bare α-quartz SiO2(0001), closed by siloxane bridges, surface O atom (bonded to 2 Si, and to Al of the adsorbate; 0.2 Å above the adsorbate-free surface's top heavy atom) beside intact adsorbed AlCl3, coverage 0.70 per nm² by r²SCAN+rVV10 → smallest bonded O–Si distance 1.67 Å, longest O-Si bond distance 1.68 Å, substrate–adsorbate bond distance d(O–Al) 2.06 Å